DFT results

Q: What does r2SCAN+rVV10 give for an isolated slab with 6 metal-atom layers built from bulk ferroelectric Pca21 ZrO2 in the (001) orientation (polar axis c, with 1 × (3 O replaced by 2 N) on each face per 27 Å² cell, faces named by its polarization as cut) (remark: not checked against measurements; the film left that phase as it relaxed, and what it became depends on the search)?
A: The bulk-referenced out-of-plane strain between cation planes 1 and 2 (labeled from the face with positive bound polarization charge) is -0.4 %, the bulk-referenced out-of-plane strain between cation planes 2 and 3 (labeled from the face with positive bound polarization charge) is -8.9 %, the bulk-referenced out-of-plane strain between cation planes 3 and 4 (labeled from the face with positive bound polarization charge) is 12.2 %, the bulk-referenced out-of-plane strain between cation planes 4 and 5 (labeled from the face with positive bound polarization charge) is -12.3 % and the bulk-referenced out-of-plane strain between cation planes 5 and 6 (labeled from the face with positive bound polarization charge) is 2.8 %.